Calculated properties

| crystal | space group | system | theory | remark | result | experiment |
|---|---|---|---|---|---|---|
| W3Ru | No. 221 | - | HISS | - | calculated band gap 0.00 eV | - |
| ZnCd4SSe4 | No. 44 | sheared by +4.5% between the [100] and [010] axes | evGW@r2SCAN | - | calculated smallest direct gap 1.716 eV | - |
| TaSi4GeC4 | No. 8 | - | DFT-PBEsol | - | formation energy 0.12 eV/atom | - |
| NbMoCu6 | P4/mmm | - | DFT-r2SCAN | - | density of states within about 0.2 eV of the Fermi level 0.395 states/eV per atom | - |
| Ta2W4Ru | R-3m | - | DFT-r2SCAN | - | volume 16.1 Å³/atom | - |
| Mg4BeSe2Te3 | No. 44 | - | DFT-PBEsol | - | electron effective mass 0.20 m_e | - |
| SrF2 | No. 189 | - | DFT-r2SCAN | - | lowest optical phonon at the zone centre (negative if imaginary) 64.05 cm⁻¹; mean electronic relative permittivity 2.323; long-wavelength refractive index (mean over directions) 1.524; birefringence (extraordinary less ordinary index) -0.011 | SrF2 (Fm-3m): electronic permittivity 2.08 (square of refractive index, labelled sodium D line), refractive index 1.43 (single crystal, at 1064 nm) |
| CdZn4Se4Te | No. 160 | at p = 2 GPa | DFT-r2SCAN | without LO-TO splitting | highest zone-center phonon 242 cm-1 | - |